Relaxed structures from a DFT study of a neutral Sb atom on Si's site in clean Si(001)-2×1, strained by +3.0% in its plane

They can include metastable forms and reference structures, such as a clean host or a free molecule. Learned potentials proposed many of the starting structures, and made any amorphous part.

A slab (H32SbSi223, net moment 1 μB), relaxed in r2SCAN+rVV10 with the first 64 atoms held:
256
Lattice="15.836 0 0 0 15.836 0 0 0 30" pbc="T T F"
H 1.154 1.98 6
H 2.805 1.98 6
H 5.113 1.98 6
H 6.764 1.98 6
H 9.072 1.98 6
H 10.723 1.98 6
H 13.031 1.98 6
H 14.682 1.98 6
H 1.154 5.939 6
H 2.805 5.939 6
H 5.113 5.939 6
H 6.764 5.939 6
H 9.072 5.939 6
H 10.723 5.939 6
H 13.031 5.939 6
H 14.682 5.939 6
H 1.154 9.898 6
H 2.805 9.898 6
H 5.113 9.898 6
H 6.764 9.898 6
H 9.072 9.898 6
H 10.723 9.898 6
H 13.031 9.898 6
H 14.682 9.898 6
H 1.154 13.857 6
H 2.805 13.857 6
H 5.113 13.857 6
H 6.764 13.857 6
H 9.072 13.857 6
H 10.723 13.857 6
H 13.031 13.857 6
H 14.682 13.857 6
Si 0 1.98 6.942
Si 3.959 1.98 6.942
Si 7.918 1.98 6.942
Si 11.877 1.98 6.942
Si 0 5.939 6.942
Si 3.959 5.939 6.942
Si 7.918 5.939 6.942
Si 11.877 5.939 6.942
Si 0 9.898 6.942
Si 3.959 9.898 6.942
Si 7.918 9.898 6.942
Si 11.877 9.898 6.942
Si 0 13.857 6.942
Si 3.959 13.857 6.942
Si 7.918 13.857 6.942
Si 11.877 13.857 6.942
Si 0 0 8.273
Si 3.959 0 8.273
Si 7.918 0 8.273
Si 11.877 0 8.273
Si 0 3.959 8.273
Si 3.959 3.959 8.273
Si 7.918 3.959 8.273
Si 11.877 3.959 8.273
Si 0 7.918 8.273
Si 3.959 7.918 8.273
Si 7.918 7.918 8.273
Si 11.877 7.918 8.273
Si 0 11.877 8.273
Si 3.959 11.877 8.273
Si 7.918 11.877 8.273
Si 11.877 11.877 8.273
Si 1.979 0 9.597
Si 5.938 0 9.604
Si 9.897 0 9.597
Si 13.856 0 9.602
Si 1.98 3.959 9.597
Si 5.939 3.959 9.605
Si 9.898 3.959 9.597
Si 13.857 3.958 9.604
Si 1.979 7.918 9.597
Si 5.938 7.918 9.605
Si 9.897 7.918 9.597
Si 13.856 7.918 9.604
Si 1.98 11.877 9.597
Si 5.939 11.877 9.605
Si 9.898 11.877 9.597
Si 13.857 11.877 9.604
Si 1.979 1.979 10.922
Si 5.939 1.979 10.936
Si 9.898 1.979 10.922
Si 13.856 1.977 10.933
Si 1.979 5.938 10.922
Si 5.939 5.938 10.936
Si 9.898 5.938 10.922
Si 13.856 5.938 10.935
Si 1.979 9.898 10.922
Si 5.939 9.898 10.936
Si 9.898 9.898 10.922
Si 13.856 9.898 10.935
Si 1.979 13.857 10.922
Si 5.939 13.857 10.936
Si 9.898 13.857 10.922
Si 13.856 13.859 10.933
Si 0.007 1.976 12.255
Si 3.951 1.978 12.257
Si 7.926 1.978 12.257
Si 11.87 1.977 12.255
Si 0.007 5.937 12.257
Si 3.951 5.938 12.256
Si 7.927 5.937 12.257
Si 11.869 5.938 12.257
Si 0.007 9.898 12.257
Si 3.95 9.899 12.257
Si 7.927 9.899 12.257
Si 11.869 9.898 12.257
Si 0.007 13.859 12.255
Si 3.951 13.859 12.257
Si 7.926 13.857 12.257
Si 11.87 13.86 12.255
Si 0.014 0 13.587
Si 3.951 0 13.589
Si 7.933 0 13.588
Si 11.869 0 13.588
Si 0.003 3.955 13.582
Si 3.943 3.958 13.584
Si 7.927 3.957 13.586
Si 11.867 3.956 13.581
Si 0.012 7.918 13.584
Si 3.949 7.918 13.584
Si 7.935 7.918 13.583
Si 11.871 7.918 13.586
Si 0.003 11.88 13.582
Si 3.943 11.879 13.584
Si 7.927 11.878 13.586
Si 11.867 11.881 13.581
Si 1.983 0 14.943
Si 5.944 0 14.891
Si 9.901 0 14.944
Si 13.861 0 14.891
Si 1.97 3.95 14.933
Si 5.933 3.954 14.887
Si 9.9 3.95 14.934
Si 13.852 3.957 14.89
Si 1.98 7.918 14.938
Si 5.944 7.918 14.882
Si 9.903 7.918 14.939
Si 13.861 7.918 14.891
Si 1.97 11.887 14.933
Si 5.933 11.882 14.887
Si 9.9 11.886 14.934
Si 13.852 11.879 14.89
Si 5.939 1.978 16.211
Si 13.855 1.979 16.208
Si 5.939 5.939 16.198
Si 13.857 5.937 16.207
Si 5.939 9.897 16.198
Si 13.856 9.899 16.207
Si 5.939 13.858 16.211
Si 13.855 13.857 16.209
Si 1.977 1.979 16.285
Si 9.899 1.978 16.286
Si 1.963 5.929 16.267
Si 9.914 5.929 16.269
Si 1.963 9.907 16.267
Si 9.914 9.907 16.269
Si 1.977 13.858 16.285
Si 9.899 13.858 16.286
Si 3.987 5.906 17.545
Si 7.89 5.904 17.548
Si 3.987 9.929 17.545
Si 7.89 9.933 17.548
Si 4 1.974 17.575
Si 7.877 1.977 17.577
Si 11.918 1.977 17.577
Si 15.793 1.98 17.575
Si 11.922 5.936 17.579
Si 15.792 5.935 17.578
Si 11.922 9.9 17.579
Si 15.792 9.902 17.578
Si 4 13.862 17.575
Si 7.877 13.86 17.577
Si 11.918 13.858 17.578
Si 15.793 13.857 17.575
Si 3.836 7.918 18.794
Si 7.997 7.919 18.793
Si 3.989 0 18.915
Si 7.844 0 18.911
Si 11.907 0 18.908
Si 15.757 0 18.901
Si 4.029 3.95 18.909
Si 7.896 3.95 18.918
Si 11.954 3.956 18.906
Si 15.8 3.956 18.908
Si 11.928 7.918 18.906
Si 15.744 7.918 18.904
Si 4.029 11.885 18.909
Si 7.896 11.886 18.918
Si 11.954 11.879 18.906
Si 15.8 11.88 18.908
Si 1.944 0 20.113
Si 9.869 0 20.118
Si 2.005 3.949 20.112
Si 9.934 3.952 20.123
Si 1.908 7.918 20.143
Si 9.913 7.918 20.139
Si 2.005 11.886 20.112
Si 9.934 11.883 20.124
Si 5.912 0 20.362
Si 13.83 0 20.35
Si 5.965 3.914 20.356
Si 13.882 3.956 20.358
Sb 5.91 7.918 20.387
Si 13.832 7.918 20.362
Si 5.965 11.923 20.356
Si 13.881 11.88 20.358
Si 1.976 1.976 21.407
Si 9.9 1.974 21.412
Si 1.984 5.92 21.41
Si 9.897 5.927 21.413
Si 1.984 9.916 21.411
Si 9.897 9.908 21.413
Si 1.976 13.86 21.406
Si 9.9 13.862 21.412
Si 13.854 1.974 21.732
Si 13.851 5.937 21.736
Si 13.851 9.899 21.736
Si 13.854 13.862 21.732
Si 5.94 1.96 21.755
Si 5.939 13.876 21.755
Si 5.947 5.764 21.882
Si 5.947 10.072 21.882
Si 0.122 1.876 22.924
Si 8.057 1.88 22.937
Si 3.82 2.071 22.934
Si 11.754 2.067 22.926
Si 11.745 5.846 22.934
Si 0.127 6.015 22.922
Si 0.127 9.821 22.922
Si 11.746 9.991 22.934
Si 3.82 13.766 22.934
Si 11.753 13.77 22.926
Si 0.122 13.959 22.923
Si 8.057 13.956 22.937
Si 3.794 5.807 22.976
Si 8.086 6.01 22.975
Si 8.086 9.825 22.974
Si 3.794 10.029 22.976
Si 2.938 0.001 23.633
Si 10.875 0.001 23.631
Si 0.993 3.939 23.643
Si 10.873 7.919 23.639
Si 0.993 11.895 23.643
Si 8.952 3.934 23.66
Si 2.977 7.918 23.652
Si 8.952 11.901 23.66
Si 0.747 7.917 24.231
Si 0.715 -0.001 24.289
Si 8.65 0 24.299
Si 3.211 3.926 24.329
Si 11.181 3.95 24.292
Si 8.645 7.918 24.324
Si 3.211 11.91 24.329
Si 11.181 11.887 24.292

A slab (H32SbSi223, net moment 3 μB), relaxed in r2SCAN+rVV10 with the first 64 atoms held:
256
Lattice="15.836 0 0 0 15.836 0 0 0 30" pbc="T T F"
H 1.154 1.98 6
H 2.805 1.98 6
H 5.113 1.98 6
H 6.764 1.98 6
H 9.072 1.98 6
H 10.723 1.98 6
H 13.031 1.98 6
H 14.682 1.98 6
H 1.154 5.939 6
H 2.805 5.939 6
H 5.113 5.939 6
H 6.764 5.939 6
H 9.072 5.939 6
H 10.723 5.939 6
H 13.031 5.939 6
H 14.682 5.939 6
H 1.154 9.898 6
H 2.805 9.898 6
H 5.113 9.898 6
H 6.764 9.898 6
H 9.072 9.898 6
H 10.723 9.898 6
H 13.031 9.898 6
H 14.682 9.898 6
H 1.154 13.857 6
H 2.805 13.857 6
H 5.113 13.857 6
H 6.764 13.857 6
H 9.072 13.857 6
H 10.723 13.857 6
H 13.031 13.857 6
H 14.682 13.857 6
Si 0 1.98 6.942
Si 3.959 1.98 6.942
Si 7.918 1.98 6.942
Si 11.877 1.98 6.942
Si 0 5.939 6.942
Si 3.959 5.939 6.942
Si 7.918 5.939 6.942
Si 11.877 5.939 6.942
Si 0 9.898 6.942
Si 3.959 9.898 6.942
Si 7.918 9.898 6.942
Si 11.877 9.898 6.942
Si 0 13.857 6.942
Si 3.959 13.857 6.942
Si 7.918 13.857 6.942
Si 11.877 13.857 6.942
Si 0 0 8.273
Si 3.959 0 8.273
Si 7.918 0 8.273
Si 11.877 0 8.273
Si 0 3.959 8.273
Si 3.959 3.959 8.273
Si 7.918 3.959 8.273
Si 11.877 3.959 8.273
Si 0 7.918 8.273
Si 3.959 7.918 8.273
Si 7.918 7.918 8.273
Si 11.877 7.918 8.273
Si 0 11.877 8.273
Si 3.959 11.877 8.273
Si 7.918 11.877 8.273
Si 11.877 11.877 8.273
Si 1.98 0 9.594
Si 5.939 0 9.605
Si 9.898 0 9.597
Si 13.856 0 9.605
Si 1.979 3.959 9.597
Si 5.938 3.959 9.605
Si 9.897 3.959 9.598
Si 13.857 3.959 9.605
Si 1.98 7.918 9.596
Si 5.939 7.918 9.604
Si 9.898 7.918 9.597
Si 13.857 7.918 9.604
Si 1.979 11.877 9.597
Si 5.938 11.877 9.605
Si 9.897 11.877 9.598
Si 13.856 11.877 9.605
Si 1.979 1.978 10.919
Si 5.938 1.979 10.936
Si 9.897 1.979 10.923
Si 13.856 1.979 10.936
Si 1.979 5.939 10.92
Si 5.938 5.939 10.935
Si 9.898 5.939 10.923
Si 13.857 5.939 10.935
Si 1.979 9.897 10.92
Si 5.938 9.897 10.935
Si 9.898 9.897 10.923
Si 13.857 9.898 10.935
Si 1.979 13.858 10.919
Si 5.938 13.857 10.936
Si 9.897 13.857 10.923
Si 13.856 13.857 10.936
Si 0.01 1.976 12.255
Si 3.949 1.978 12.255
Si 7.926 1.978 12.258
Si 11.868 1.979 12.258
Si 0.009 5.939 12.256
Si 3.949 5.939 12.256
Si 7.925 5.938 12.257
Si 11.87 5.939 12.257
Si 0.009 9.897 12.256
Si 3.95 9.898 12.256
Si 7.925 9.897 12.257
Si 11.87 9.898 12.257
Si 0.01 13.859 12.255
Si 3.949 13.859 12.255
Si 7.926 13.857 12.258
Si 11.868 13.857 12.258
Si 0.009 0 13.588
Si 3.943 0 13.586
Si 7.925 0 13.589
Si 11.863 0 13.588
Si 0.018 3.956 13.579
Si 3.946 3.958 13.581
Si 7.931 3.959 13.585
Si 11.869 3.96 13.586
Si 0.011 7.918 13.586
Si 3.943 7.918 13.585
Si 7.923 7.918 13.587
Si 11.868 7.918 13.586
Si 0.018 11.879 13.579
Si 3.946 11.879 13.581
Si 7.931 11.876 13.585
Si 11.869 11.877 13.586
Si 1.976 0 14.943
Si 5.932 0 14.889
Si 9.894 0 14.942
Si 13.853 0 14.891
Si 1.982 3.958 14.94
Si 5.936 3.954 14.88
Si 9.9 3.959 14.941
Si 13.867 3.953 14.88
Si 1.977 7.918 14.943
Si 5.93 7.918 14.89
Si 9.896 7.918 14.934
Si 13.858 7.918 14.892
Si 1.982 11.878 14.94
Si 5.936 11.882 14.881
Si 9.9 11.877 14.941
Si 13.867 11.883 14.88
Si 5.932 1.981 16.205
Si 13.859 1.981 16.206
Si 5.927 5.929 16.198
Si 13.872 5.927 16.198
Si 5.926 9.907 16.199
Si 13.872 9.909 16.199
Si 5.932 13.856 16.205
Si 13.859 13.855 16.206
Si 1.978 1.98 16.283
Si 9.897 1.981 16.282
Si 1.98 5.936 16.281
Si 9.899 5.944 16.277
Si 1.98 9.9 16.282
Si 9.899 9.892 16.277
Si 1.977 13.856 16.283
Si 9.897 13.855 16.282
Si 3.995 1.98 17.576
Si 7.872 1.983 17.566
Si 11.918 1.982 17.569
Si 15.796 1.979 17.575
Si 3.995 5.932 17.577
Si 7.869 5.924 17.554
Si 11.929 5.917 17.555
Si 15.803 5.933 17.58
Si 3.995 9.903 17.578
Si 7.87 9.914 17.555
Si 11.929 9.918 17.556
Si 15.803 9.904 17.581
Si 3.995 13.855 17.576
Si 7.872 13.855 17.566
Si 11.918 13.853 17.569
Si 15.795 13.857 17.576
Si 7.761 7.918 18.837
Si 12.088 7.917 18.825
Si 4.021 0 18.902
Si 7.875 0.001 18.889
Si 11.95 0 18.89
Si 15.798 0 18.902
Si 3.989 3.954 18.913
Si 7.845 3.96 18.901
Si 11.915 3.956 18.911
Si 15.769 3.952 18.912
Si 4.019 7.917 18.897
Si 15.819 7.918 18.903
Si 3.989 11.881 18.913
Si 7.846 11.877 18.902
Si 11.915 11.879 18.911
Si 15.769 11.884 18.913
Si 1.996 0 20.117
Si 9.915 0.001 20.082
Si 9.87 3.889 20.11
Si 1.956 3.955 20.137
Si 2.008 7.917 20.113
Si 1.956 11.882 20.137
Si 9.871 11.948 20.11
Sb 9.937 7.919 20.222
Si 5.957 0.001 20.337
Si 13.875 0 20.342
Si 5.919 3.964 20.345
Si 5.92 11.872 20.346
Si 13.833 3.958 20.354
Si 5.924 7.918 20.367
Si 13.921 7.918 20.367
Si 13.833 11.878 20.355
Si 9.904 1.931 21.391
Si 1.963 1.962 21.423
Si 1.98 5.944 21.408
Si 1.98 9.891 21.407
Si 1.963 13.874 21.424
Si 9.905 13.907 21.39
Si 9.893 5.685 21.599
Si 9.893 10.154 21.602
Si 5.97 1.983 21.706
Si 13.835 1.976 21.72
Si 5.932 5.933 21.739
Si 13.856 5.933 21.738
Si 5.931 9.903 21.738
Si 13.856 9.902 21.737
Si 5.97 13.854 21.706
Si 13.835 13.861 21.72
Si 11.737 1.871 22.907
Si 3.872 1.969 22.892
Si 0.095 2.065 22.912
Si 8.061 2.056 22.911
Si 0.127 5.853 22.921
Si 3.827 6.045 22.926
Si 3.826 9.792 22.925
Si 0.127 9.981 22.919
Si 0.095 13.771 22.912
Si 8.061 13.782 22.909
Si 3.873 13.869 22.893
Si 11.737 13.968 22.907
Si 8 5.86 22.993
Si 11.793 6.022 23.011
Si 11.794 9.812 23.012
Si 7.998 9.972 22.992
Si 8.946 0.001 23.613
Si 2.935 3.988 23.615
Si 10.917 3.952 23.631
Si 1.008 7.917 23.618
Si 2.936 11.85 23.614
Si 10.921 11.885 23.629
Si 8.9 7.916 23.667
Si 0.789 0 23.751
Si 3.137 0.001 23.976
Si 8.683 11.9 24.242
Si 11.17 0.001 24.305
Si 8.679 3.935 24.252
Si 0.708 3.956 24.254
Si 3.231 7.919 24.287
Si 11.141 7.917 24.32
Si 0.709 11.879 24.252

A slab (H32SbSi223, net moment 1 μB), relaxed in r2SCAN+rVV10 with the first 64 atoms held:
256
Lattice="15.836 0 0 0 15.836 0 0 0 30" pbc="T T F"
H 1.154 1.98 6
H 2.805 1.98 6
H 5.113 1.98 6
H 6.764 1.98 6
H 9.072 1.98 6
H 10.723 1.98 6
H 13.031 1.98 6
H 14.682 1.98 6
H 1.154 5.939 6
H 2.805 5.939 6
H 5.113 5.939 6
H 6.764 5.939 6
H 9.072 5.939 6
H 10.723 5.939 6
H 13.031 5.939 6
H 14.682 5.939 6
H 1.154 9.898 6
H 2.805 9.898 6
H 5.113 9.898 6
H 6.764 9.898 6
H 9.072 9.898 6
H 10.723 9.898 6
H 13.031 9.898 6
H 14.682 9.898 6
H 1.154 13.857 6
H 2.805 13.857 6
H 5.113 13.857 6
H 6.764 13.857 6
H 9.072 13.857 6
H 10.723 13.857 6
H 13.031 13.857 6
H 14.682 13.857 6
Si 0 1.98 6.942
Si 3.959 1.98 6.942
Si 7.918 1.98 6.942
Si 11.877 1.98 6.942
Si 0 5.939 6.942
Si 3.959 5.939 6.942
Si 7.918 5.939 6.942
Si 11.877 5.939 6.942
Si 0 9.898 6.942
Si 3.959 9.898 6.942
Si 7.918 9.898 6.942
Si 11.877 9.898 6.942
Si 0 13.857 6.942
Si 3.959 13.857 6.942
Si 7.918 13.857 6.942
Si 11.877 13.857 6.942
Si 0 0 8.273
Si 3.959 0 8.273
Si 7.918 0 8.273
Si 11.877 0 8.273
Si 0 3.959 8.273
Si 3.959 3.959 8.273
Si 7.918 3.959 8.273
Si 11.877 3.959 8.273
Si 0 7.918 8.273
Si 3.959 7.918 8.273
Si 7.918 7.918 8.273
Si 11.877 7.918 8.273
Si 0 11.877 8.273
Si 3.959 11.877 8.273
Si 7.918 11.877 8.273
Si 11.877 11.877 8.273
Si 1.98 0 9.595
Si 5.939 0 9.605
Si 9.898 0 9.597
Si 13.856 0 9.605
Si 1.979 3.959 9.597
Si 5.938 3.959 9.605
Si 9.897 3.959 9.598
Si 13.856 3.958 9.605
Si 1.98 7.918 9.596
Si 5.939 7.918 9.605
Si 9.898 7.918 9.597
Si 13.857 7.918 9.605
Si 1.979 11.877 9.597
Si 5.938 11.877 9.605
Si 9.897 11.877 9.598
Si 13.856 11.878 9.605
Si 1.979 1.978 10.919
Si 5.939 1.979 10.936
Si 9.898 1.979 10.923
Si 13.856 1.979 10.937
Si 1.979 5.939 10.92
Si 5.938 5.938 10.935
Si 9.898 5.939 10.922
Si 13.857 5.938 10.935
Si 1.979 9.897 10.92
Si 5.938 9.898 10.935
Si 9.898 9.897 10.922
Si 13.857 9.898 10.935
Si 1.979 13.858 10.919
Si 5.939 13.857 10.936
Si 9.897 13.857 10.923
Si 13.856 13.857 10.937
Si 0.01 1.976 12.255
Si 3.949 1.978 12.255
Si 7.927 1.978 12.258
Si 11.868 1.979 12.259
Si 0.009 5.938 12.256
Si 3.95 5.939 12.256
Si 7.926 5.938 12.257
Si 11.869 5.938 12.257
Si 0.009 9.897 12.256
Si 3.95 9.898 12.255
Si 7.926 9.898 12.257
Si 11.869 9.898 12.257
Si 0.01 13.859 12.255
Si 3.949 13.859 12.255
Si 7.927 13.857 12.258
Si 11.868 13.858 12.259
Si 0.009 0 13.588
Si 3.943 0 13.586
Si 7.926 0 13.59
Si 11.863 0 13.589
Si 0.018 3.956 13.58
Si 3.946 3.958 13.581
Si 7.932 3.958 13.586
Si 11.869 3.96 13.587
Si 0.011 7.918 13.585
Si 3.944 7.918 13.584
Si 7.925 7.918 13.584
Si 11.866 7.918 13.584
Si 0.018 11.879 13.58
Si 3.946 11.879 13.581
Si 7.932 11.877 13.586
Si 11.869 11.877 13.587
Si 1.976 0 14.943
Si 5.932 0 14.891
Si 9.893 0 14.945
Si 13.853 0 14.892
Si 1.982 3.958 14.94
Si 5.937 3.953 14.88
Si 9.9 3.958 14.943
Si 13.867 3.952 14.88
Si 1.977 7.918 14.941
Si 5.933 7.918 14.886
Si 9.896 7.918 14.935
Si 13.856 7.918 14.889
Si 1.982 11.879 14.94
Si 5.937 11.883 14.88
Si 9.9 11.878 14.943
Si 13.867 11.883 14.88
Si 5.932 1.981 16.206
Si 13.858 1.981 16.207
Si 5.93 5.931 16.194
Si 13.87 5.929 16.195
Si 5.93 9.905 16.194
Si 13.87 9.907 16.196
Si 5.932 13.855 16.206
Si 13.858 13.855 16.207
Si 1.978 1.981 16.283
Si 9.896 1.981 16.285
Si 1.98 5.937 16.28
Si 9.899 5.944 16.279
Si 1.98 9.899 16.28
Si 9.899 9.892 16.279
Si 1.978 13.855 16.283
Si 9.896 13.855 16.286
Si 3.995 1.98 17.577
Si 7.871 1.982 17.57
Si 11.919 1.981 17.573
Si 15.795 1.98 17.575
Si 3.999 5.934 17.571
Si 7.869 5.923 17.556
Si 11.93 5.916 17.556
Si 15.8 5.935 17.576
Si 3.999 9.901 17.571
Si 7.869 9.914 17.557
Si 11.93 9.918 17.556
Si 15.801 9.902 17.576
Si 3.995 13.855 17.577
Si 7.871 13.855 17.57
Si 11.919 13.854 17.573
Si 15.795 13.857 17.575
Si 7.761 7.918 18.839
Si 12.09 7.917 18.825
Si 4.019 0 18.904
Si 7.873 0 18.893
Si 11.952 0 18.896
Si 15.799 0 18.902
Si 3.991 3.961 18.907
Si 7.843 3.96 18.906
Si 11.915 3.957 18.913
Si 15.766 3.958 18.907
Si 4.025 7.918 18.892
Si 15.82 7.918 18.901
Si 3.991 11.875 18.907
Si 7.843 11.877 18.907
Si 11.915 11.879 18.913
Si 15.766 11.879 18.908
Si 1.994 0 20.119
Si 9.915 -0.001 20.086
Si 9.87 3.888 20.112
Si 1.955 3.967 20.123
Si 2.014 7.917 20.105
Si 1.956 11.87 20.124
Si 9.87 11.947 20.112
Sb 9.939 7.917 20.221
Si 5.953 0 20.341
Si 13.88 0 20.347
Si 5.914 3.966 20.35
Si 13.834 3.958 20.356
Si 5.925 7.918 20.37
Si 13.922 7.918 20.367
Si 5.914 11.87 20.351
Si 13.835 11.878 20.356
Si 9.903 1.93 21.394
Si 1.958 1.977 21.409
Si 1.984 5.947 21.402
Si 1.985 9.888 21.401
Si 1.96 13.86 21.411
Si 9.903 13.905 21.395
Si 9.895 5.685 21.601
Si 9.895 10.149 21.599
Si 5.96 1.982 21.713
Si 13.841 1.979 21.726
Si 5.929 5.935 21.744
Si 13.856 5.935 21.738
Si 5.929 9.9 21.745
Si 13.855 9.901 21.737
Si 5.961 13.854 21.713
Si 13.84 13.858 21.726
Si 11.738 1.869 22.909
Si 3.852 1.969 22.886
Si 0.108 2.078 22.914
Si 8.057 2.055 22.913
Si 0.129 5.86 22.92
Si 3.824 6.059 22.937
Si 3.824 9.776 22.937
Si 0.129 9.971 22.916
Si 0.107 13.76 22.913
Si 8.057 13.779 22.914
Si 3.854 13.869 22.887
Si 11.738 13.968 22.91
Si 8 5.863 22.993
Si 11.795 6.023 23.014
Si 11.794 9.816 23.014
Si 8.001 9.976 22.994
Si 8.944 -0.001 23.614
Si 2.923 4.005 23.614
Si 10.92 3.952 23.635
Si 1.023 7.915 23.628
Si 2.926 11.832 23.614
Si 10.918 11.887 23.635
Si 0.812 0 23.745
Si 8.902 7.919 23.67
Si 3.101 0.001 23.941
Si 8.681 3.936 24.247
Si 0.707 11.865 24.244
Si 11.168 0.001 24.308
Si 0.705 3.968 24.255
Si 3.247 7.918 24.333
Si 11.142 7.919 24.321
Si 8.679 11.9 24.255
